Computed values

ScNaS2O8 (C2/m)
functional: hybrid DFT (HSE06)
strong optical absorption onset E_onset at 10 μm⁻¹: 6.683 eV
spectral reflectance at 589 nm: 5.380 %
optical constant n at 589 nm: 1.604
optical constant k at λ = 589 nm: 0.000
optical constant n at 193 nm: 1.946
optical constant k at λ = 193 nm: 0.035
lab value: ScNaS2O8 (β): refractive index = 1.569 (single crystal, at 589 nm, greatest principal value)

CaB2O4 (Cccm)
functional: DD-r²SCANH
strong optical absorption onset E_onset at 10 μm⁻¹: 11.45 eV
spectral reflectance at 589 nm: 5.111 %
optical constant n at 589 nm: 1.584
optical constant k at λ = 589 nm: 0.000
optical constant n at 193 nm: 1.661
optical constant k at λ = 193 nm: 0.000